Calculated properties

crystal; space group; system; functional; remark; result
La_Ti in the TiN(001)/m-HfO2(010)/TiN(001) stack with 7.5 excess O per nm²; -; site in the electrode's interface layer (interface 1), CN(N) = 5, CN(O) = 1, 9.4×10¹³ cm⁻²; DFT-PBEsol; "one site in one model; only its sign was checked against measurements"; shift of the electron barrier (positive if the effective work function rises) -0.02 eV
bare TiN(100); -; "Cl atom (in Cl2Si; bonded to Si, and to Ti of the surface; one of 2 alike) of the adsorbed product of the step SiCl3* → SiCl2* + Cl* (earlier: Si2Cl6 dissociates at its bond to SiCl3; SiCl3 = trichlorosilyl), coverage 0.86 per nm²"; r²SCAN ΔSCF on r²SCAN+rVV10 geometries; "not checked against measurements; the program warned about the relaxation's electronic state; the product may have lower forms"; "core-level Cl 2p3/2 binding-energy shift (relative to Cl bonded to Si in gaseous Si2Cl6, after adding the adsorbate-free surface's work function) -3.90 eV; initial-state part of the Cl 2p3/2 shift (relative to Cl bonded to Si in gaseous Si2Cl6, after adding the adsorbate-free surface's work function) -1.52 eV; final-state (screening) part of the Cl 2p3/2 shift (relative to Cl bonded to Si in gaseous Si2Cl6, after adding the adsorbate-free surface's work function) -2.38 eV"
gallium arsenide; No. 216; Au_Ga at the As core of the perfect 60° dislocation, Burgers vector 1/2⟨110⟩, line along ⟨110⟩, glide plane (111), core structure: glide set, with a 5/7 ring and a single period, one defect per 16.0 Å of line; DFT-r2SCAN; this method missed its lab check in Si; "binding energy to the dislocation (positive if they attract, Fermi level 0.16 eV above the valence band) 1.47 eV; binding energy to the dislocation (positive if they attract, Fermi level 0.72 eV above the valence band) 0.79 eV"
Sc(cyclo[C(CH2)CHCHCHCH])(MeCp)2 adsorbed on Sc/Si-terminated ScSi(010) (axes c < a < b); -; -; rev-vdW-DF2; an adsorbate's ring lies on the surface, and has nearly left its metal; "shortest bond from adsorbate Sc to surface Si 2.93 Å; shortest bond from adsorbate Sc to surface Sc 3.29 Å; shortest bond from adsorbate C to surface Sc 2.32 Å; shortest bond from adsorbate H to surface Sc 2.16 Å; longest Sc-C bond length within the adsorbate 2.73 Å; Sc-H bond length within the adsorbate 2.28 Å"
Rh(acac)(CO)2* → Rh(acac)(CO)* + CO* step on rhodium (211) bearing 11.2 B per nm²; -; 1.78 nm² cell, acac: acetylacetonate; harmonic transition-state theory on r²SCAN+rVV10//rev-vdW-DF2; "the same calculation in rev-vdW-DF2 missed its lab check on clean surfaces' barriers; the surface itself rearranges; the slab's lower magnetic state isn't used; may be too fast, as any rise to the separated fragments isn't counted"; "log10 of the forward rate constant in s⁻¹ (200 °C) 11.4; log10 of the forward rate constant in s⁻¹ (300 °C) 11.7; log10 of the forward rate constant in s⁻¹ (400 °C) 11.9; log10 of the reaction probability per collision from the gas (300 °C) 0.0"
beta-silicon nitride; No. 176; C atom occupying a Si lattice site (CSi), μ_tot(q = -1) = 1 μB, μ_tot(q = -2) = 0 μB; HISS; "one charge is never the lowest (negative U); such barriers missed their lab check, and real ones can be far lower"; "classical capture barrier from the configuration-coordinate curves (electron capture at charge -1) 0.00 eV; Marcus capture barrier (electron capture at charge -1) 0.00 eV; Marcus capture barrier (hole capture at charge -2) 1.05 eV"
monoclinic (P21/c) HfO2 with S on 1.56% of the anion sites; -; no external stress, supercell composition Hf32O63S; DFT-HSE06; not checked against measurements; "shortest edge of the pseudocubic cell 5.133 Å; middle edge of the pseudocubic cell 5.213 Å; longest edge of the pseudocubic cell 5.274 Å"
a-InZnO (In:Zn = 1:2); -; Zn atom (bonded to 4 O at 1.89 to 2.05 Å), defect-free quenched configuration #5; r²SCAN with semicore states; "such values missed their lab check; a learned potential made the glass"; quadrupole coupling C_Q of ⁶⁷Zn -22.4 MHz
a-InZnO (In:Zn = 1:5); -; In atom (bonded to 5 O at 2.09 to 2.22 Å), defect-free quenched configuration #3; r²SCAN with semicore states; "such values missed their lab check, which had only other elements; a learned potential made the glass"; quadrupole coupling C_Q of ¹¹⁵In 165 MHz
indium gallium zinc oxide; No. 160; Ir atom occupying an In lattice site (IrIn), ordered supercell, charge state 0, 1E+20 defects/cc, isotropic average; PBEsol (partly with r²SCAN force constants) + T-matrix and Boltzmann transport; "the same calculation in r2SCAN missed its lab check; the real, disordered material conducts heat much less well; probably a little high, from the phonon mesh"; "reduction of the lattice thermal conductivity at 300 K 5.6 %; added thermal resistivity at 300 K 2.6 m K/kW"
additional rhodium atom in the amorphous GeO2 matrix; -; charge state -1, EF at midgap, averaged over the lowest-energy site of each cell; DD-PBE0 on r²SCAN geometries; "not checked against measurements; a learned potential made the glass"; solution energy (against a free Rh atom) 0.35 eV
substitutional Ir at the Ni site 0.1 Å below the Ni/Si-terminated NiSi(010) surface; -; b < a < c setting; r²SCAN+rVV10 on rescaled rev-vdW-DF2 geometries; the same calculation in rev-vdW-DF2 missed its lab check on pure metals; "substitution energy (Ir taken from solid Ir, Ni returned to ferromagnetic solid Ni) -0.19 eV; segregation energy (from the like site 5.0 Å deep, negative if this site is favored) 0.24 eV"
diffusion of the pair of substitutional S and a vacancy on Cu sites along the Σ5 (310)[001] symmetric tilt grain boundary in θ-CuAl2; -; -; RPBE; "not checked against measurements; the defect's lowest form includes an antisite, and might come apart"; segregation energy from the same defect in bulk CuAl2 (negative if bound) -0.79 eV
Ta_W in a-W39Si23N38; -; averaged over sites; PBEsol on r²SCAN geometries; "not checked against measurements; a learned potential made the glass"; substitution energy (against bulk Ta and bulk W) -1.14 eV
a-InGaZnO (In:Ga:Zn = 2:1:2); -; "O atom (of a hydroxyl; neighbours In at 2.07 Å (which has 6 O), In at 2.17 Å (5 O); H at 0.979 Å; 0.98 Å from the defect) at interstitial H (charge +1; as a hydroxyl; nearest metals In at 2.5 Å, In at 2.5 Å, In at 2.7 Å, Zn at 3.0 Å and In at 3.3 Å), broadened by 1 eV, energy scale aligned to the experimental peak of ZnO"; LAK with a full core hole on r²SCAN geometries; "such values missed their lab check; a learned potential made the glass"; "onset of the O K-edge absorption (where the cross-section reaches 0.25 Mb) 533.15 eV; centroid of the O K-edge absorption (over 528 to 548 eV) 539.14 eV; peak energy of the O K-edge absorption (1st of 3 peaks) 534.5 eV; peak energy of the O K-edge absorption (2nd of 3 peaks) 536.4 eV; peak energy of the O K-edge absorption (3rd of 3 peaks) 539.6 eV"
GaAl7N8; Cm; Au on Ga's site, an ordered alloy; DD-RSH-CAM; "spin-orbit coupling matters here, and is left out; less sure for a partly filled d or f shell; a charge may not be stable"; "transition level above valence band (+4/+1) 0.28 eV; transition level below conduction band (+4/+1) 5.70 eV"
purple plague; No. 225; Sn atom occupying an Au lattice site (SnAu); RPBE on r²SCAN geometries; not checked against measurements; solution energy (against bulk Sn and bulk Au) 2.14 eV
rutile titanium dioxide; -; Ni atom occupying a Ti lattice site (NiTi), charge -1, spin 1/2, about C2h symmetry, nucleus: Ni with 6 O at 1.91 to 2.05 Å, part of the defect and with the most spin; DD-PBE0 on HSE06 geometries; -; net spin on the atom (in its Voronoi cell) 0.880 electrons
pre-reaction complex for the gas-phase abstraction reaction WOF4 + SiCl3 → WOF3 + SiCl3F; -; doublet state; PW6B95-D3(BJ)//ωB97X-D3(BJ); "not checked against measurements; strong spin-orbit coupling is left out"; enthalpy at 298 K relative to the separated reactants -24.7 kJ/mol
a-InGaO (In:Ga = 1:2); -; "Ga atom (neighbours O at 1.89, 1.89, 1.91, 2.00 and 2.07 Å; nearest metal Ga at 3.08 Å; 2.56 Å from the defect) at interstitial H (charge +1; as a hydroxyl; nearest metals Ga at 2.3 Å, Ga at 2.5 Å, Ga at 2.6 Å, In at 2.8 Å and In at 2.9 Å)"; DFT-r2SCAN; "such values missed their lab check; a learned potential made the glass"; "quadrupole coupling C_Q of ⁷¹Ga 34.1 MHz; field-gradient asymmetry η 0.34"
Si0.5Ge0.5(100)-p(2×2) (clean, asymmetric-dimer model); -; O atom (bonded to 2 O) of intact adsorbed O3, θ = 0.82 nm⁻²; r²SCAN ΔSCF on r²SCAN+rVV10 geometries; "not checked against measurements; one random arrangement of the alloy; at best metastable, as a reacted form is lower"; initial-state part of the O 1s shift (relative to O bonded to 2 O in gaseous O3) -4.96 eV
chlorine-terminated germanium (100) in the 2×1 reconstruction (one Cl at each end of every dimer); -; one impact of a neutral 25 eV Ar atom, 0° incidence, line of flight 0.71 Å from Ge located 2.6 Å under the top and 1.29 Å from Ge located 4.0 Å under the top, surface temperature 0 K; r²SCAN+rVV10 on r²SCAN geometries; "not checked against measurements; one trajectory, not a mean"; lasting energy change (of the relaxed slab and whatever left it, at rest, over the untouched slab and the free projectile) 2.14 eV
hydroxylated wurtzite ZnO(0001) with 5.6 bridging OH/nm²; -; reaction OH* + H2S → SH* + H2O (surface group's replacement), A = 1.08 nm² per surface cell; r²SCAN+rVV10; the polar slab has an unscreened field; zero-point correction to the adsorption energy before reaction 0.04 eV
monoclinic hafnium oxide; -; Sr-Cu pair (Sr_Hf–Cu_i), charge 0, spin 1/2, about C1 symmetry, nucleus: Cu with 4 O at 1.90 to 1.93 Å and 2 Hf at 2.55 Å, part of the defect and with the most spin; r²SCAN on HSE06 geometries; not checked against measurements; quadrupole coupling eQVzz/h of ⁶³Cu 9.13 MHz
magnesium oxide; No. 225; Mg PKA, 184-atom simulation box at 0 K, 6 bonded O neighbours, impulse along [-1 -0.88 -0.23] at 42° to the direction towards one of them, Mg atom 2.9 Å forward along the recoil axis and 0.6 Å off it; r²SCAN molecular dynamics; "this method missed its lab check in oxides; may depend on the cell's size, as an interstitial ended nearer an image of its vacancy; from the kinematics of one head-on collision with a free atom"; "minimum H ion energy to give the threshold recoil (for any lasting damage) 463 eV; minimum He ion energy to give the threshold recoil (for any lasting damage) 146 eV; minimum B ion energy to give the threshold recoil (for any lasting damage) 83.1 eV; minimum F ion energy to give the threshold recoil (for any lasting damage) 71.9 eV; minimum Ar ion energy to give the threshold recoil (for any lasting damage) 75.3 eV; minimum As ion energy to give the threshold recoil (for any lasting damage) 95.7 eV"
prereaction complex for the ligand exchange WO(C2H5)F3(g) + Zn(C2H5)2(g) → WO(C2H5)2F2(g) + Zn(C2H5)F(g); -; singlet state; ωB97X-D3(BJ); -; "entropy at 298 K and 1 bar relative to the separated reactants -182.0 J/(mol K); total Hirshfeld charge on the first reactant's atoms 0.04 e"
clean Si(001)-2×1, with its top two layers of Ge; -; band of the rock of AsH2 bonded to Ge (one mode per cell) at the reacting site after the step AsH3(g) → AsH2* + H* (at the two atoms of one dimer (bare Ge and bare Ge)), in-plane cell area of 2.4 nm²; r²SCAN+rVV10; the product may have lower forms; "harmonic wavenumber 620 cm-1; harmonic wavenumber with D in place of H 443 cm-1"
reaction Mo((CH3)3CN)2Cl2* → Mo((CH3)3CN)2Cl* + Cl* on Mo(110) precovered with 6.8 Cl per nm²; -; in-plane cell area 1.75 nm²; harmonic transition-state theory on rev-vdW-DF2; "this method missed its lab check on clean surfaces' barriers; an earlier saddle may be higher; may be too fast, as any rise to the separated fragments isn't counted"; log10 of the reaction probability per collision from the gas (300 °C, if the layer doesn't block it) 0.0
non-crystalline SiCN hydrogenated to 21 at.% H (cell formula Si46N32C26H28); -; reaction Si-N + H2 → Si-H + H-N of one molecule with one Si-N bond, mean of representative bonds, n = 3; r²SCAN on r²SCAN+rVV10 geometries; "the same calculation in r2SCAN+rVV10 missed its lab check on reaction energies; the glass is a bond-switching model; this glass's gap and easiest reactions may be those of defects; many such bonds gave no path; at some sites the attacked bond doesn't fully break"; reaction energy (from the free gas and the empty glass, negative if favourable) 1.44 eV
gaseous SiH2IN(C(CH3)(NCH3))(CH3); -; -; ωB97X-D3(BJ); -; dipole moment 7.63 D
hydroxylated rutile SnO2(110), with 4.7 terminal OH and 4.7 bridging OH per nm²; -; "reaction O-ZnMe* + H2O → O-Zn(OH)* + CH4 (co-reactant's ligand exchange; following O-H* + ZnMe2 → O-ZnMe* + CH4; the grafted Zn is bonded to one O and one OH of the surface), 1.29 nm² cell"; transition-state theory on rev-vdW-DF2//r²SCAN+rVV10; "r2SCAN+rVV10 missed its lab check on barriers; sensitive to the slab's thickness"; "log10 of the rate of crossing the barrier in s⁻¹ (from the gas at 1 Torr, per free site, 100 °C) -4.2; log10 of the rate of crossing the barrier in s⁻¹ (from the gas at 1 Torr, per free site, 200 °C) -3.2; log10 of the rate of crossing the barrier in s⁻¹ (from the gas at 1 Torr, per free site, 300 °C) -2.5; log10 of the rate of crossing the barrier in s⁻¹ (from the gas at 1 Torr, per free site, 400 °C) -2.0; log10 of the rate constant of crossing the barrier in s⁻¹ (from the adsorbed state, 100 °C) -1.5; log10 of the rate constant of crossing the barrier in s⁻¹ (from the adsorbed state, 200 °C) 1.4"
gaseous Si(OH)(OMe)3; -; name: hydroxytrimethoxysilane; binary-encounter-Bethe (BEB) theory on G0W0 levels//ωB97X-D3(BJ); not checked against measurements; "total electron-impact ionization cross section at 12 eV 0.201 Å²; total electron-impact ionization cross section at 15 eV 1.59 Å²; total electron-impact ionization cross section at 20 eV 5.26 Å²; total electron-impact ionization cross section at 30 eV 11.3 Å²; total electron-impact ionization cross section at 50 eV 16.8 Å²; total electron-impact ionization cross section at 70 eV 18.5 Å²"